{"compound": "OH-terminated SiO₂(101) (α-cristobalite, single silanols, 4.9 OH nm⁻²)", "system": "etch step (*O)GeF3 + HCl(g) → *OH + GeClF3(g) (HCl breaking the last Ge-O back bond; once the site has reacted with 2 HF; Ge in place of the reacting Si atom; the site also has a dative bond to *OH), simulation box with 1.63 nm² in-plane area", "method": "transition-state theory on HSE06-D3(BJ)//r2SCAN+rVV10 with a CCSD(T) cluster correction", "remark": "r2SCAN+rVV10 missed its lab check on barriers", "log10(r/s⁻¹) for barrier crossing per vacant site from the gas at 1 Torr and 25 °C": -12.5, "log10(r/s⁻¹) for barrier crossing per vacant site from the gas at 1 Torr and 250 °C": -6.1, "log10(r/s⁻¹) for barrier crossing per vacant site from the gas at 1 Torr and 600 °C": -2.5, "log10 of the elementary-step rate constant in s⁻¹ from the adsorbed state at T = 25 °C": -8.9, "log10 of the elementary-step rate constant in s⁻¹ from the adsorbed state at T = 250 °C": 0.1, "log10 of the elementary-step rate constant in s⁻¹ from the adsorbed state at T = 600 °C": 4.9}
{"compound": "aqueous oxidation of the Ge-H bond of GeH(GeH3)2-H (a cluster model of germanium) by H2O2 with F⁻", "system": "3 additional explicit water molecules, 1 M preassociated etchant, single-step oxidation", "method": "ωB97M-V/SMD//B3LYP-D4", "remark": "this method missed its lab check", "ΔG of the reactant complex vs. separated reactants (25 °C) [kJ mol⁻¹]": 20.6, "relative free energy of the product complex (PC) at 25 °C, with the sum of the isolated reactants set to zero [kJ mol⁻¹]": -333.3}
{"compound": "aqueous reaction H3PO4 + Si(OH)3(OSi(OH)2(OSi(OH)3)) → Si(OH)2(OSi(OH)3)(OP(O)(OH)2) + Si(OH)4", "system": "1 molar in pure water, molecules treated as undissociated, explicit solvent omitted", "method": "LC-ωPBE-D3(BJ)/SMD//B3LYP-D4", "remark": "checked against only a few measurements", "ΔG_rxn at 25 °C [kJ mol⁻¹]": -1.1}
{"compound": "gaseous CrO", "system": "name: chromium monoxide", "method": "ωB97M-V//ωB97X-D3(BJ)", "remark": "a ground state's spin is unsure", "weight of Cr-centered 3d orbitals in the relaxed anion's excess-electron orbital [%]": 41, "weight of O-centered 2p orbitals in the relaxed anion's excess-electron orbital [%]": 40, "share of the attached electron's orbital in the relaxed anion not accounted for by the isolated atoms' occupied shells [%]": 19, "r.m.s. radius of the attached electron's orbital in the geometry-optimised anion [Å]": 1.6}
{"compound": "cation-deficient wurtzite Zn₀.₆₇Mg₀.₃₃O with 4.17% of cation sites vacant to compensate Ce on 4.17% of cation sites", "system": "fully relaxed, single Zn₂₈Mg₁₆Ce₂O₄₈ SQS, single domain", "method": "r2SCAN+rVV10", "e33 (clamped-ion) [C/m²]": -0.39, "ion-relaxation contribution to e33 [C/m²]": 1.77, "clamped-ion C33 [GPa]": 271}
{"compound": "H-terminated Si(111) (one H per surface Si atom)", "system": "recoil ejection of SiH from the surface, whole SiH group kicked along the outward surface normal, 3 Si–Si bonds to the surface, group's Si atom 1.50 Å below the topmost atom, 1.15 nm² cell, 0 K", "method": "r2SCAN molecular dynamics", "remark": "not checked against measurements", "outward translational energy of desorbed SiH (estimated, 8.74 eV recoil) [eV]": 0.27, "outward translational energy of desorbed SiH (estimated, 10.03 eV recoil) [eV]": 1.89}
{"compound": "monoclinic Ga₂O₃", "system": "complex formed by Be substituting for Ga and S substituting for O, charge +3, at a 6-fold site of Ga and a 4-fold site of O, C1 but nearly Cs symmetry, local vibrational mode: the highest of 3", "method": "r2SCAN meta-GGA", "remark": "its lab check passed, but had no case like this; the structure may be metastable in r2SCAN", "wave number within the harmonic approximation [cm⁻¹]": 919, "harmonic vibrational wavenumber after ³²S → ³⁴S isotopic substitution at the S atom of the defect [cm⁻¹]": 913, "harmonic LVM frequency with one ¹⁶O located 1.58 Å from the defect S replaced by ¹⁸O [cm⁻¹]": 907}
{"compound": "ZrO₂:La (Pca2₁, La on 12.5% of cation sites, 3.12% of O sites vacant for charge balance), dopants filling adjacent (010) cation planes in turn", "system": "zero external stress, Zr₂₈La₄O₆₂ periodic cell, one domain, index 1 for the long axis and 3 for the polar axis, pointing along P relative to fluorite", "method": "r2SCAN+rVV10", "remark": "not checked against measurements; linear only in small strains", "elastic tensor component C11 [GPa]": 298, "elastic tensor component C22 [GPa]": 343, "elastic tensor component C33 [GPa]": 348, "elastic tensor component C23 [GPa]": 125, "elastic tensor component C13 [GPa]": 109, "elastic tensor component C12 [GPa]": 132}
{"compound": "atomic O adlayer on Si-terminated hexagonal MoSi₂(101̄1)", "system": "slab area 1.07 × 10⁻¹⁴ cm² per cell", "method": "optB88-vdW//rev-vdW-DF2", "remark": "not checked against measurements; the surface itself rearranges; at best metastable in rev-vdW-DF2", "E_f per adsorbate at 20.6 nm⁻² (average, referenced to O₂(g)) [eV]": -3.68}
{"compound": "reaction Si(CH3)2(N(C(CH3)(NCH3))(CH3))* → Si(CH3)(N(C(CH3)(NCH3))(CH3))* + CH3* on Cu(111)", "method": "RPBE//rev-vdW-DF2", "forward barrier Ea,fwd, referenced to the adsorbed reactant [eV]": 1.37}
{"compound": "a-InGaZnO (In:Ga:Zn = 1:1:4)", "system": "Ga atom (neighbours O at 1.81, 1.85, 1.88 and 1.96 Å; nearest metal Zn at 2.95 Å), quenched structure 4, no defects", "method": "LAK ΔSCF on r2SCAN geometries", "remark": "not checked against measurements; a learned potential made the glass", "Ga 2p BE shift vs. mean Ga BE of the defect-free film [eV]": 0.47}
{"compound": "reaction TiBr₂* + H* → TiBr* + HBr* on the N/Ti-terminated TiN(100) surface", "method": "RPBE//rev-vdW-DF2", "remark": "freeing the products takes more than this barrier; probably too high; only an estimate, as no saddle converged; a reactant or product has no intact minimum", "activation energy Ea (reference: reactants adsorbed separately) [eV]": 2.32}